Compound & Symmetry & System & Theory & Remark & Result \\
\hline
(100) surface of β-ZrF$_4$ & - & ligand transfer F* + SiBr4 → Br* + SiFBr3, which hands Br to a top Zr atom (originally bonded to 6 F), cell area 1.54 nm² & ωB97M-V//r²SCAN+rVV10 & not checked against measurements; the product has a lower form & overall reaction energy, separated reactants to separated products 0.08 eV; desorption energy of the product molecule 0.80 eV \\
amorphous Si$_{40}$O$_{40}$N$_{18}$C$_{10}$H$_{14}$ cell representing SiOCN with 11 at.% H & - & reaction Si-O + HBr → Si-Br + H-O of one molecule with one Si-O bond, 3 typical bonds, averaged & r²SCAN+rVV10 & barely checked against measurements; the glass is a bond-switching model; probably about 0.2 eV too low, to judge by coupled cluster on molecules; many such bonds gave no path; at some sites the attacked bond doesn't fully break; at some sites the search may have missed a lower form; at some sites a higher saddle may lie on the way & saddle-point energy (isolated molecule + pristine glass taken as zero) 2.11 eV; E$_{act}$ with respect to the molecule's most favorable state next to the bond 2.14 eV \\
adsorbate-free GaAs(001) with the c(4×4)α structure & - & reaction H2O(g) → OH* + H* (dissociative adsorption; OH goes to the Ga atom and H to the As atom) at the two atoms of one dimer (bare Ga and bare As), middle dimer of the dimer group, 1.28 nm² slab cell & transition-state theory on RPBE//r²SCAN+rVV10 & r2SCAN+rVV10 missed its lab check on barriers & log10(rate/s⁻¹) per free site from the gas at 1 Torr, 400 °C -5.5; log10(rate/s⁻¹) per free site from the gas at 1 Torr, 550 °C -4.0; log10(rate/s⁻¹) per free site from the gas at 1 Torr, 700 °C -2.9 \\
outward N diffusion at Ru(10$\bar{1}$1) & - & 10.6 N/nm² adlayer (7/cell), weakest-bound atom, 2.15–4.3 Å deep → subsurface ≤ 2.15 Å deep, most stable site of each range, rest on the surface & BEEF-vdW on rescaled rev-vdW-DF2 geometries & not checked against measurements & overall activation energy (no ZPE) 0.64 eV \\
bare Mo(110) & - & intact adsorbed Mo(NtBu)2(NMe2)2, coverage 0.65 per nm² & r²SCAN on r²SCAN+rVV10 geometries & at best metastable, as a reacted form is lower & work function Φ of the adsorbate/substrate system 3.18 eV \\
tetragonal ruthenium dioxide & P4$_2$/mnm & sulfur in an interstitial position, energetically preferred site: S bonded to 3 O, host Ru pushed off lattice sites, S from H$_2$S, H$_2$ released & r²SCAN+rVV10 on rescaled r²SCAN geometries & not checked against measurements; run without spin, though r2SCAN would give the crystal moments & heat of solution without zero-point correction 3.57 eV; energy of dissolution (r2SCAN ZPVE included) 3.55 eV \\
reaction Al(Me-amd)I* → Al(Me-amd)* + I* on Al-terminated Ni2Al3(10-11) & - & Me-amd: N,N'-dimethylacetamidinate & rev-vdW-DF2 & - & Al-I bond length in the transition state (breaking bond) 2.82 Å; magnitude of the TS imaginary frequency with the slab atoms held fixed 27 1/cm; net atomic Bader charges summed over the adsorbate in the transition state -1.99 e; zero-point energy correction to the forward activation energy -0.02 eV \\
the reaction CNH* → CN* + H* on Si-terminated IrSi(011) (axes b < a < c) precovered with 15.3 Si per nm² & - & 1.57 nm² cell & r²SCAN+rVV10//rev-vdW-DF2 & the same calculation in rev-vdW-DF2 missed its lab check on clean surfaces' barriers; the surface itself rearranges; the barrier may be far too high, as the path may not begin at the reactant's lowest pose; the layer is metastable & activation barrier for the back reaction starting from separately adsorbed products 1.64 eV \\
a-GaZnO (Ga:Zn = 1:5) & - & Ga atom (bonded to 4 O; 2.02 Å from the defect) at an O vacancy (charge +2; the missing O was bonded to 1 Ga and 3 Zn; nearest metals Ga at 2.0 Å, Zn at 2.1 Å, Zn at 2.6 Å, Zn at 2.7 Å and Ga at 3.2 Å) & r2SCAN & not checked against measurements; a learned potential made the glass; without the cell's charged background, about 0.2 eV higher per unit of positive charge; with the core hole its sign may differ & Ga 1s XPS binding energy shift (initial-state approximation) referenced to the mean of all Ga sites in the defect-free film 0.32 eV; Ga 1s binding energy shift without final-state effects, relative to the same atom in the absence of the defect 0.09 eV \\
amorphous In-Ga-Zn oxide (In:Ga:Zn = 1:4:1) & - & O atom (bonded to 2 Ga and 1 Zn; 2.80 Å from the defect) at an O vacancy (charge +2; the missing O was bonded to 2 Ga and 1 Zn; nearest metals Zn at 2.0 Å, Ga at 2.4 Å, Ga at 3.0 Å, Zn at 3.5 Å and In at 3.6 Å) & HSE06 on r²SCAN geometries & such values missed their lab check; a learned potential made the glass & ¹⁷O quadrupolar coupling constant C_Q 5.12 MHz \\
interface-adjacent H interstitial in the HfO$_2$/GaN(0001) heterostructure & - & 5.1 Å into the GaN from interface 2, the N face, (000-1), of GaN against HfO2, bonded to 1 N at charge +1, bonded to 3 Ga at charge -1, Fermi level at the VBM of GaN, against H2 molecules & r2SCAN & one site in one model; not checked against measurements & E$_f$ (q = +1) -0.66 eV; E$_f$ (q = 0) 2.88 eV; E$_f$ (q = -1) 4.18 eV \\
SiO$_2$ on pseudomorphic Si$_{0.5}$Ge$_{0.5}$(001) with the in-plane lattice constant of Si & - & Si dangling bond (backed by two Si and one Ge, a centre of the Pb family) near the interface, 0.9 Å into the Si0.5Ge0.5 from interface 1, total charge 0, reaction: Si• + H2 → Si-H + H & LC-ωPBE & one path at one site in one model; the same calculation in HSE06 missed its lab check & E(separated products) − E(separated reactants) 0.95 eV \\
hydroxylated α-cristobalite SiO$_2$(101) (single silanols, 4.9 OH/nm²) & - & N atom (in C10H26MoN3O; bonded to H, C and Mo) of the adsorbed product of the step O-Mo(NtBu)2(NMe2)* + H2O → O-Mo(NtBu)(NHtBu)(NMe2)(OH)* (earlier: Mo(NtBu)2(NMe2)2 binds at O-H and loses NMe2 as HNMe2), adsorption density 0.61 nm⁻² & r²SCAN ΔSCF on r²SCAN+rVV10 geometries & its lab check passed, but had no case like this; the product may have lower forms & N 1s binding energy (referenced to the vacuum level of the adsorbate-free surface, calibrated to one measured line) 403.74 eV \\
Si(100)-(2×1), with one Br on each dimer atom & - & one impact of a neutral 25 eV Ne atom, incident along the normal, on a line that passes 0.93 Å from Br 2.1 Å above the top and 0.70 Å from Si at the top, slab at 0 K, at the moment of the greatest force on the projectile & r2SCAN & not checked against measurements; one trajectory, not a mean & system potential energy measured from that of the unperturbed target and the free projectile 12.54 eV \\
aqueous conversion of [Cu(NH2OH)3(H2O)3]²⁺ (octahedral, doublet, ligand bound by 1 O on N and 2 amine N, protonated at O on N ×2 and amine N) to [Cu(NH2OH)3(H2O)2]²⁺ (square pyramidal, doublet, ligand bound by 1 O on N and 2 amine N, protonated at O on N ×2 and amine N) & - & balanced by liquid water; ligand, in any protonation state: hydroxylamine & PBE0-D3(BJ)/SMD//B3LYP-D4 with no outer waters & not checked against measurements & ΔG° at 25 °C 1.1 kJ/mol \\
Mo substituting for Al at the Σ3 (111)[1-10] symmetric tilt grain boundary in CsCl-type RuAl & - & 1.62 solute atoms per nm² & r²SCAN + Landauer transport & this method missed its lab check on pure metals' clean boundaries; the solute hardly binds there; the solute's site lies off the boundary plane; may not be converged & solute contribution to the specific grain boundary resistance -0.080 fΩ m²; RA product 1.43 fΩ m²; electron reflection coefficient R (mean) 66.5 %; ballistic Landauer conductance per unit area 0.4656 ×10¹⁵ S/m² \\